DFT results

[PBE] SnVSe4, two-dimensional structure, -2% uniaxial strain along the shortest lattice vector (remark: doubtful): spin polarisation near the Fermi level = 6.41 %, largest spin moment on one atom = 0.184 μB